{"compound": "silicon-assisted abstraction MoO2Br2* + Si* → MoO2Br* + SiBr* on Mo(110) precovered with 10.7 Si per nm²", "system": "supercell area of 1.12 nm²", "method": "rev-vdW-DF2", "remark": "this method missed its lab check on clean surfaces' barriers; an adsorbed state may be short-lived; the surface itself rearranges; only an estimate, as no saddle converged", "activation barrier from the separately adsorbed reactants [eV]": 0.34}
{"compound": "the reaction MoI4* + SiCl3* → MoI3* + SiCl3I* on Si-terminated tetragonal MoSi2(112)", "method": "rev-vdW-DF2", "remark": "this method missed its lab check; the surface itself rearranges; only an estimate, as no saddle converged", "activation barrier from the separately adsorbed reactants [eV]": 1.15}
{"compound": "reaction WCp2* + H* → W(Cp)* + CpH* on W(110)", "method": "rev-vdW-DF2", "remark": "this method missed its lab check; the saddle is only one stage's, and another may be higher; DFT didn't follow the whole path", "activation barrier from the separately adsorbed reactants [eV]": 1.95}
{"compound": "reaction NH3* + Br* → NH2* + HBr* on the Al/Sc-terminated Al3Sc(111) surface", "method": "RPBE//rev-vdW-DF2", "activation barrier from the separately adsorbed reactants [eV]": 1.67}
{"compound": "CH2C(CH2)CHO* + O* → CH2C(CH2)CO* + OH* step on the (10-11) surface of Ru", "method": "r2SCAN+rVV10//rev-vdW-DF2", "remark": "the same calculation in rev-vdW-DF2 missed its lab check", "activation barrier from the separately adsorbed reactants [eV]": 1.64}
{"compound": "reaction of adsorbed Cp with adsorbed atomic O to form adsorbed cyclo[CCHCHCHCH] and adsorbed OH on Rh(211)", "method": "rev-vdW-DF2", "remark": "this method missed its lab check", "activation barrier from the separately adsorbed reactants [eV]": 1.24}
{"compound": "cyclo[CCH2CH2CHCCH2CH2CH]_ad + O_ad → cyclo[CCH2CH2CHCCHCH2CH]_ad + OH_ad on the (111) surface of Ir", "method": "optB88-vdW//rev-vdW-DF2", "remark": "the same calculation in rev-vdW-DF2 missed its lab check", "activation barrier from the separately adsorbed reactants [eV]": 1.26}
{"compound": "reaction Ti(CH3)2Cp2* + H* → Ti(CH3)Cp2* + CH4* on Al-terminated Al3Ti(110)", "method": "RPBE//rev-vdW-DF2", "activation barrier from the separately adsorbed reactants [eV]": 1.27}
{"compound": "surface reaction Mo(NH)Br(ads) + H(ads) → Mo(NH)(ads) + HBr(ads) on Mo/N-terminated β-Mo2N(001)", "method": "rev-vdW-DF2", "remark": "this method missed its lab check; probably too high; only an estimate, as no saddle converged; the top lies below the separated reactants or products", "activation barrier from the separately adsorbed reactants [eV]": 2.79}
{"compound": "reaction NiCp2* + H* → Ni(Cp)* + CpH* on Ni-terminated δ-Ni2Si(100) (axes b < a < c)", "method": "RPBE//rev-vdW-DF2", "remark": "the path may rise further; only an estimate, as no saddle converged", "activation barrier from the separately adsorbed reactants [eV]": 1.32}
{"compound": "CH2CHCH* + O* → CHCHCH* + OH* step on the (111) surface of Ni", "method": "rev-vdW-DF2", "remark": "this method missed its lab check", "activation barrier from the separately adsorbed reactants [eV]": 1.20}
{"compound": "step in which adsorbed CoCl2 and adsorbed SiI3 react to give adsorbed CoCl and adsorbed SiClI3 on Co/Si-terminated CoSi(100)", "method": "r2SCAN+rVV10//rev-vdW-DF2", "remark": "the same calculation in rev-vdW-DF2 missed its lab check; the energy of spin polarization is rev-vdW-DF2's; only an estimate, as no saddle converged; the slab's lower magnetic state isn't used; further bonds break past the saddle; the top lies below the separated reactants or products", "activation barrier from the separately adsorbed reactants [eV]": 0.75}